Compound & Case & Functional & H-Si Mayer bond order (additional bond between the two reactants) & Total Hirshfeld charge on the first reactant's atoms [e] \\
\hline
reactant complex (RC) for the ligand-exchange reaction TiH3Br + SiH4 → TiH4 + SiH3Br in the gas phase & singlet & ωB97X-D3(BJ) & 0.29 & -0.15 \\